crystal  symmetry  case  lab value  theory  result
As4Si3  P-43m, #215  -  -  LDA  lattice constant a 5.254 Å
zinc blende zirconium(IV) carbide  F-43m, #216  -  -  r²SCAN  lattice constant a 5.090 Å
lautite (CuAsS)  Pnma  Co substituting for Cu, 1 in 8  -  GGA-PBE  lattice constant a 11.44 Å; lattice constant b 3.808 Å; lattice constant c 5.449 Å; mean distance from the doped site to its 4 nearest neighbours 2.249 Å; change in volume per atom -0.984 %
Sn2S3Te  Ima2  -  -  r²SCAN  lattice constant a 7.854 Å; lattice constant b 10.65 Å; lattice constant c 7.521 Å
CdCu2  I41/amd, #141  -  CdCu2 (P63/mmc): density 9.01 g/cm³  r²SCAN  lattice constant a 4.974 Å; density 9.196 g/cm³; mean distance to the nearest neighbour 2.620 Å; mean distance from Cd to its 16 nearest neighbours 2.943 Å
AgCu2Sn  P-6m2, #187  In_{Sn} defect, 1/8 substitution  -  r²SCAN  lattice constant a 4.114 Å; lattice constant c 4.855 Å; mean distance from the doped site to its 6 nearest neighbours 2.701 Å; change in volume per atom 0.171 %
Cl6Mg2Zn  -  Br_{Cl} defect (next to 1 Mg and 2 Zn) in a sheet, 1/18 substitution  -  GGA-PBE  lattice constant a 3.648 Å; lattice constant b 18.97 Å; height between the outermost atoms 2.982 Å; mean distance from the doped site to its 3 nearest neighbours 2.636 Å; change in area per atom 0.638 %
C2SiTi  P3m1, #156  N_{C} defect (site 2 of 6), 1/24 substitution  -  r²SCAN  lattice constant a 3.184 Å; lattice constant c 15.93 Å; mean distance from the doped site to its 4 nearest neighbours 1.970 Å; change in volume per atom -0.349 %